DFT results

An O atom (neighbours Ga at 1.83 Å (which has 4 O), Zn at 1.89 Å (4 O), Zn at 2.05 Å (5 O)) in amorphous InGaZnO4 (a-InGaZnO4) (defect-free, melt-quenched sample 6, broadened by 1 eV, energy scale aligned to the experimental peak of ZnO) was studied in LAK with a full core hole on r2SCAN geometries (remark: such values missed their lab check; a learned potential made the glass), where its O K-edge onset energy (σ = 0.25 Mb) equals 532.08 eV, its centre of gravity of the oxygen K-edge X-ray absorption spectrum over 528–548 eV equals 538.60 eV, its X-ray absorption peak energy Ep (O K edge, 1st of 2 peaks) equals 535.0 eV and its O K-edge photoabsorption peak location (no. 2 of 2) equals 537.4 eV.